Simulation summary

## clean ruthenium (0001) surface, reaction Ru(EtCp)2 → C14H17Ru* + H* (by C-H scission; Ru(EtCp)2 = bis(ethylcyclopentadienyl)ruthenium) at a full inhibitor layer of iodoethane (bound by EtI → C2H4* + I* + ½ H2; 2.5 per nm²), A = 1.57 nm², P = 10 Pa
transition-state theory on rev-vdW-DF2//r2SCAN+rVV10 results
remark: not checked against measurements; the inhibitors move aside, over an unknown barrier; with estimated vibrations
Arrhenius activation energy at 250 °C, relative to the adsorbed state: 1.02 eV
log10 of the first-order rate constant for reaction of the adsorbed species, in s⁻¹, at 250 °C: 3.0
lg(k_rev/s⁻¹), T = 250 °C: 9.5
decadic logarithm of the reaction probability per incident molecule at 250 °C: -8.6

## unsupported (011) nanosheet comprising 12 cationic layers of orthorhombic Pca21-ZrO2, c-axis polarization, per 38 Å² cell: 1 extra OH⁻ on the positive side, 1 extra H⁺ on the negative side
one-shot HSE06 on r2SCAN+rVV10 orbitals and geometries results
remark: not checked against measurements
E_surf (mean of both faces, relative to the crystal and free H2O at 0 K): 1.05 J/m^2
energy with respect to the bulk monoclinic (P21/c) phase and isolated H2O at 0 K: 269.7 meV per cation
total energy of the corresponding bulk phase relative to the bulk m-phase (P21/c): 62.4 meV per cation

## aqueous [Co(NH3)(OH)(H2O)4]²⁺ ion, octahedral structure, 2S + 1 = 1
B3LYP-D4/C-PCM with no outer waters results
bond length r(O-H) at the H bearing the most positive charge: 0.975 Å
zero-point energy: 412.9 kJ mol⁻¹
coordination number of Co: 6

## underdense amorphous InGaZnO4 of density 5.24 g/cm³, O atom (bonded to 2 In and 1 Ga; 3.57 Å from the defect) at interstitial H (charge +1; as a hydroxyl; nearest metals In at 2.6 Å, In at 2.7 Å, Ga at 3.0 Å, Ga at 3.1 Å and Zn at 3.1 Å)
r2SCAN results
remark: such values missed their lab check; a learned potential made the glass
¹⁷O C_Q: 5.28 MHz
η (EFG): 0.36